Computed values

Formula & Symmetry & Theory & Exothermicity of the F2 uptake reaction [eV per molecule] & F2 uptake by weight in the first reaction step [%] \\
\hline
monoclinic Mn5PdPt4 & C2/m & DFT-r2SCAN & 7.78 & 1.6 \\